Ge2Ga2Te5 [Cm]
functional: DFT-LDA
remark: doubtful: it includes the strain energy of another functional's geometry
enthalpy of formation: -0.07 eV per atom

H4 Li1 V1 [I4_1md, #109]
functional: GGA-PBEsol
remark: not the ground state
enthalpy of formation: 0.00 eV per atom

Au1 Cu3 Sn4 [P2/m, #10]
functional: GGA-PBEsol
enthalpy of formation: -0.11 eV per atom

ordered Hf0.5Zr0.5N [P-6m2, #187]
functional: MS2
remark: doubtful: it includes the strain energy of another functional's geometry
enthalpy of formation: -1.79 eV per atom

Bi1 Sb3 Se2 Te4 [Imm2, #44]
functional: r2SCAN meta-GGA
enthalpy of formation: 0.02 eV per atom

TiHfCN [P4/mmm]
functional: MACE-MPA-0 (machine-learned potential)
enthalpy of formation: -1.38 eV per atom

Ti1 W1 [Cmmm, #65]
functional: revPBE
remark: doubtful: it includes the strain energy of another functional's geometry
enthalpy of formation: 0.00 eV per atom

vacancy-ordered double perovskite K2SnBr6 [Fm-3m, #225]
functional: DFT-LDA
enthalpy of formation: -1.59 eV per atom
lab value: K2SnBr6 (phase not stated): formation enthalpy -1218 kJ/mol, or -1.4026 eV/atom (298 K)